* α-quartz SiO2(0001) with 9.7 Q2 silanols (OH groups) per nm², etch step (*O)2Si(OH)2 + HCl(g) + H2O(g) → (*O)2SiCl(OH) + H2O(g) + H2O(g) (HCl replacing OH, with H2O as the proton's relay), periodic surface cell, 1.44 nm² in area: r2SCAN+rVV10 (remark: the saddle covers only a later part of the step) silicon-chlorine distance in the transition-state geometry, for the bond that forms 2.11 Å, O-H distance at the transition state (a bond that the reaction forms, shorter of two) 0.96 Å, O-H distance at the transition state (a bond that the reaction forms, longer of two) 0.99 Å, Cl-H separation at the saddle point (bond broken in the reaction) 5.01 Å, O-H separation at the saddle point (bond broken in the reaction) 1.72 Å, Si-O separation at the saddle point (bond broken in the reaction) 2.18 Å
* Si(100)-(2×1):F with one F per dimer atom, etch step (*Si)2(*SiF)Si• + CH3Cl(g) → (*Si)2(*SiF)SiCl + CH3(g) (the dangling bond taking Cl from CH3Cl), simulation box with 1.18 nm² in-plane area: r2SCAN+rVV10 Si-Cl distance at the transition state (a bond that the reaction forms) 2.33 Å, scissile Cl–C bond length in the transition structure 2.06 Å, lower limit of the transition-state imaginary vibrational frequency 335 1/cm